{"formula": "gas-phase dissociative electron attachment e⁻ + WF5(NHMe) → WF5 + NHMe⁻", "xc": "PBE0-D3(BJ)//ωB97X-D3(BJ)", "remark": "not checked against measurements", "reaction threshold energy from thermochemistry at 0 K [eV]": 2.95}
{"formula": "otherwise H-terminated Si(001)-(2×1) with rebonded SB steps", "case": "reaction C2H2(g) → C2H2* (addition to dangling bonds; one C atom bonds to each site) at two neighbouring rebonded atoms at a step's foot (bare Si and bare Si), slab model with a 4.73 nm² lateral cell", "xc": "transition-state theory on ωB97M-V//r²SCAN+rVV10", "remark": "r2SCAN+rVV10 missed its lab check on barriers; a barrierless path may exist", "log10(k/s⁻¹) from the adsorbed state at 400 °C": 12.2, "log10(k/s⁻¹) from the adsorbed state at 600 °C": 12.3, "log10(k/s⁻¹) from the adsorbed state at 800 °C": 12.4, "log10(k/s⁻¹) from the adsorbed state at 1000 °C": 12.5}
{"formula": "Zr", "sg": "P63/mmc", "case": "Si on Zr's site", "xc": "r2SCAN meta-GGA", "remark": "not checked against measurements", "solution energy of Si relative to bulk Si [eV]": -0.95}
{"formula": "molybdenum (Mo)", "sg": "Im-3m", "case": "freestanding 3-nm-thick (111)-oriented thin film, 33 monolayers, 300 K, transport along [10-1]", "xc": "PBEsol + non-self-consistent spin-orbit coupling on rescaled r²SCAN geometries", "remark": "not checked against measurements", "ballistic Landauer conductance per unit width at μ − EF = -0.2 eV [G₀/nm]": 20.9, "ballistic Landauer conductance per unit width at μ − EF = -0.1 eV [G₀/nm]": 21.2, "ballistic Landauer conductance per unit width at μ − EF = +0.1 eV [G₀/nm]": 18.9, "ballistic Landauer conductance per unit width at μ − EF = +0.2 eV [G₀/nm]": 20.7}
{"formula": "loss of one H atom from adsorbed CHC(O)CHO to the Cu(111) surface, leaving CHC(O)CO* and H*", "xc": "harmonic transition-state theory on RPBE//rev-vdW-DF2", "log10(kf/s⁻¹) at 200 °C": 3.3, "log10(kf/s⁻¹) at 300 °C": 5.0, "log10(kf/s⁻¹) at 400 °C": 6.3, "base-10 logarithm of the per-site reverse rate constant in s⁻¹ at 300 °C and unit coverages": 9.1}
{"formula": "α-gallium sesquioxide", "sg": "R-3c", "case": "substitutional Mo on the Ga site, direction-averaged, q = +3, n_def = 1e20 cm⁻³, carrier-phonon scattering not included", "xc": "HSE06 (partly with r²SCAN force constants) + T-matrix and Boltzmann transport", "remark": "the same calculation in r2SCAN missed its lab check on dopants that give free carriers; the defect's scattering is probably a little low; the change in the bonds probably reaches beyond the atoms calculated", "200 K lattice thermal conductivity [W/(m K)]": 18.7, "400 K lattice thermal conductivity [W/(m K)]": 9.28, "600 K lattice thermal conductivity [W/(m K)]": 6.37}
{"formula": "amorphous InGaZnO4", "case": "O atom (bonded to 2 In and 2 Zn; 3.18 Å from the defect) at an O vacancy holding one H (charge +1; as H on metal; the missing O was bonded to 2 Ga and 1 Zn; nearest metals Ga at 1.9 Å, Zn at 2.4 Å, Ga at 2.9 Å, Ga at 3.0 Å and In at 3.5 Å)", "xc": "HSE06 on r²SCAN geometries", "remark": "such values missed their lab check; a learned potential made the glass", "¹⁷O quadrupolar coupling constant C_Q [MHz]": 2.25}
{"formula": "Ti(NMe2)4 adsorbed on β-Si3N4(0001) with 6.0 NH2 and 6.0 NH per nm²", "case": "coverage 0.67 per nm², intact", "xc": "r²SCAN+rVV10", "N-H(surf)···N hydrogen bond length (shortest, H···N) [Å]": 2.29, "largest Ti-N bond length change upon adsorption [Å]": 0.018}
{"formula": "a-Al2O3 slab with 7.2 surface OH per nm²", "case": "reaction O-H* + MoCl5 → O-MoCl4* + HCl at a full inhibitor layer of butylsilane (bound by SiH3(nBu) + H* → SiC4H11* + H2; 2.7 per nm²), less one molecule per cell,, 1.11 nm² of surface per supercell", "xc": "r²SCAN+rVV10", "remark": "one patch of a glass that a learned potential made; the slab has a lower form", "transition-state H–Cl distance (reacting atoms) [Å]": 1.47, "transition-state Mo–O distance (reacting atoms) [Å]": 1.91, "transition-state O–H distance (reacting atoms) [Å]": 1.32, "transition-state Mo–Cl distance (reacting atoms) [Å]": 2.68}
{"formula": "disilicon dinitride oxide (Si2N2O)", "sg": "Cmc21", "case": "defect pair of a missing O atom and substitutional Al on the Si site, charge 0, spin 1/2, about C1 symmetry, nucleus: N with 3 Si at 1.71 to 1.74 Å, 1.71 Å from the atom with the most spin, the 3rd highest in isotropic coupling's size of 3 such", "xc": "r²SCAN on HSE06 geometries", "remark": "this charge is never the stable one", "¹⁴N quadrupole coupling constant e²qQ/h [MHz]": -1.96, "net unpaired spin inside the atomic Voronoi polyhedron [electrons]": 0.072}
{"formula": "HfZrO4", "sg": "Pc", "case": "Cu on Hf's site, polar orthorhombic phase, Hf and Zr in alternate (001) planes, charge +1, spin 2, about C1 symmetry, nucleus: O with 1 Cu at 1.95 Å, 1 Hf at 2.13 Å and 2 Zr at 2.15 to 2.28 Å, 1.95 Å from the atom with the most spin", "xc": "PBEsol on HSE06 geometries", "remark": "this charge is never the stable one; a lower, rearranged state exists; not a gapped ground state in this method", "Fermi contact hyperfine coupling a_iso of ¹⁷O [MHz]": -11.6, "¹⁷O dipolar hyperfine coupling T (A∥ = a_iso + 2T) [MHz]": -8.02, "¹⁷O quadrupole coupling constant [MHz]": -3.27, "net unpaired spin inside the atomic Voronoi polyhedron [electrons]": 0.199}
{"formula": "gaseous MoCl2Br", "case": "name: bromodichloromolybdenum", "xc": "ωB97M-V//ωB97X-D3(BJ)", "remark": "not checked against measurements", "vertical IE [eV]": 9.21, "first adiabatic ionization energy [eV]": 9.00, "EA (vertical) [eV]": 1.90, "EA_adiab [eV]": 2.62, "vertical detachment energy of the anion [eV]": 3.21}
{"formula": "P–Se pair (neutral atoms, isolated)", "case": "lowest-energy state found, with respect to the isolated atoms", "xc": "scalar-relativistic MP2", "remark": "not checked against measurements", "V(r = 1.6 Å) [eV]": 1.499, "V(r = 1.8 Å) [eV]": -2.624, "V(r = 2 Å) [eV]": -3.617}
{"formula": "wurtzite GaN containing 41.7 at.% scandium relative to total cations", "case": "biaxially strained (+3%) (0001) film, single Ga28Sc20N48 SQS, coherent polarization reversal through the layered hexagonal phase", "xc": "r²SCAN+rVV10", "spontaneous polarization Ps (half the switched charge along c) [μC/cm2]": 90.0, "mean anion travel with respect to the cation sublattice [Å]": 0.883, "path-averaged Z* per anion [e]": -3.22}
{"formula": "isolated slab with 5 metal-atom layers built from bulk Fm-3m HfO2 in the (111) orientation", "case": "at -3% biaxial strain, bare, held to its symmetry", "xc": "one-shot HSE06 on r²SCAN+rVV10 orbitals and geometries", "remark": "not checked against measurements; keeps its phase only while its symmetry is held", "γ_surf (mean of both faces, relative to the equally strained crystal) [J/m^2]": 0.66, "ΔE vs. unstrained bulk m-phase (P21/c) [meV per cation]": 474.7}
{"formula": "LaLuO3 with the perovskite structure", "case": "orthorhombic Pnma, pseudocubic axes a ≤ b ≤ c, single domain at 0 K, cell clamped at its zero-stress geometry", "xc": "DFT-LDA", "lowest principal static dielectric constant": 25.2, "middle eigenvalue of ε_static": 28.5, "highest principal value of the static permittivity tensor": 33.7}
{"formula": "amorphous In-Ga oxide (In:Ga = 1:5)", "case": "O atom (bonded to 3 Ga; 3.80 Å from the defect) at interstitial H (charge -1; as a hydroxyl; nearest metals Ga at 2.5 Å, Ga at 2.5 Å, Ga at 2.7 Å, Ga at 3.0 Å and Ga at 3.1 Å)", "xc": "HSE06 on r²SCAN geometries", "remark": "such values missed their lab check; a learned potential made the glass; metals trap two of the electrons, and in HSE06 such forms are almost never as stable as charge +1; includes a lasting rearrangement of the glass", "¹⁷O quadrupolar coupling constant C_Q [MHz]": 4.12}
{"formula": "MoO(OH)Br2* dissociation to MoO2Br2* and H* on the Mo/N termination of β-Mo2N(001)", "xc": "rev-vdW-DF2", "remark": "this method missed its lab check", "Ea from the adsorbed reactant [eV]": 0.91}
{"formula": "loss of one H atom from adsorbed CH2NCH to the Ir(111) surface, leaving CHNCH* and H*", "xc": "rev-vdW-DF2", "remark": "not checked against measurements", "surface reaction energy ΔE, each adsorbate in its own cell [eV]": 0.29}
{"formula": "Pd5 cluster adsorbed on the bare TiN(111) surface with Ti termination", "case": "most stable structure located, not reacted with the substrate", "xc": "RPBE", "remark": "the same calculation in r2SCAN+rVV10 missed its lab check; a larger cell may hold a lower, longer shape; the slab's magnetism may be an artefact", "per-atom atomization energy of the supported cluster, to free atoms and the bare surface [eV]": 4.10, "fragmentation energy into adsorbed clusters of 3 and 2 atoms [eV]": 0.24}
{"formula": "Pca2₁ HfO2 with 3.12% Ca on cation sites, compensated by vacancies on 1.56% of O sites", "case": "(001) layer under equibiaxial strain of -3%, one Hf31CaO63 special quasi-random cell, domain-wall-free polarization reversal through the tetragonal phase", "xc": "DFT-LDA", "remark": "not checked against measurements", "switching barrier Eb [meV per formula unit]": 62.2, "ΔE(reversed − initial), same dopant site occupancy [meV per formula unit]": 23.0, "spontaneous polarization Ps (half the switched charge along c) [μC/cm2]": 59.5}
{"formula": "Al(N(CH3)2)2Cl* decomposition to Al(N(CH3)2)Cl* and N(CH3)2* on the Al-terminated (110) surface of Al3Ti", "xc": "rev-vdW-DF2", "remark": "this method missed its lab check", "Ea from the adsorbed reactant [eV]": 0.86, "saddle-point energy with respect to the gaseous reactant [eV]": -1.97}
{"formula": "wurtzite Al0.75Sc0.25N with Si on 12.5% of the cation sites and compensating vacancies on 4.17% of the cation sites", "case": "stress-free, one quasi-random Al28Sc12Si6N48 cell, uniform polarization reversal through the layered hexagonal structure", "xc": "r²SCAN+rVV10", "V‡ per cation site [Å3]": 21.11, "ratio of lattice constants c/a at the transition state": 1.276, "calculated energy band gap (at the transition state) [eV]": 2.44}
{"formula": "amorphous mixed oxide of indium, gallium and zinc in the atomic proportions 5:1:6", "case": "O atom (bonded to 3 In; 3.41 Å from the defect) at interstitial H (charge -1; as H on metal; nearest metals In at 2.1 Å, In at 2.2 Å, In at 2.2 Å, In at 2.9 Å and Zn at 2.9 Å)", "xc": "LAK on r²SCAN geometries", "remark": "such values missed their lab check; a learned potential made the glass; usually not the lowest form at this charge", "¹⁷O quadrupolar coupling constant C_Q [MHz]": 3.09}